According to HSE, Rb₂CuAuCl₂Br₄ [I4/mmm] (remark: doubtful: two programs disagree under PBEsol) has a shortest bond length from Au to its first coordination sphere of 2.460 Å and a largest Au–ligand distance in the first coordination shell of 2.460 Å.

According to PET-MAD-S 1.6 (machine-learned potential), CaAu₂SiS₄ [I222] (remark: without LO-TO splitting) has a top zone-centre optical mode of 497 cm-1.

According to r²SCAN, NaH₆PO₆ [P2₁2₁2₁] has a calculated Eg of 6.02 eV.

According to r²SCAN, CuZrP₂ [P4/nmm] (P = 3 GPa) has a density of states N(E) averaged over approximately EF ± 0.2 eV of 0.307 states/eV per atom.

At the HSE level, Cs₃BiBr₆ [Fm3̄m] shows a calculated min. direct gap of 4.256 eV.

At the r²SCAN level, TiCoSi [Pnma] (uniaxial [100] strain of -1%) shows an optical reflectivity at a wavelength of 589 nm of 55.47 %, a RI at 589 nm of 3.687, an extinction coefficient k at 589 nm of 3.340, a RI at 193 nm of 1.700 and an extinction coefficient k at 193 nm of 1.879.

At the BEEF-vdW level, Ru₃AlCo₃ [R3m] (remark: not the ground state) shows a magnetization M of 0.60 μB per atom.

At the SevenNet-0 (machine-learned potential) level, Al₃SbAs₂ [P3̄m1] (P3̄m1 atomic arrangement with 17% mixed pairs) shows a cell volume per atom of 20.3 Å^3/atom.